Crystal & System & Theory & Remark & Fundamental frequency in the Morse oscillator model [1/cm] \\
\hline
alpha-cristobalite SiO$_{2}$ (101) surface carrying 4.9 × 10¹⁴ single silanols/cm² & band of the O-H stretch of weakly hydrogen-bonded OH bonded to Si (the lower in wavenumber of 2 such; 2 modes per cell) at the reacting site before the step Ru(chd)(CO)3 → Ru(chd)(CO)2* + CO (chd = 1,3-cyclohexadiene), 1.6 nm² surface cell & r2SCAN+rVV10 & such values missed their lab check in r2SCAN+rVV10; rough for a hydrogen-bonded group & 3499 \\